Calculated properties

MACE-MPA-0 (machine-learned potential) run on monoclinic Al5P3As2 in Cm finished: volume = 21.7 Å³ per atom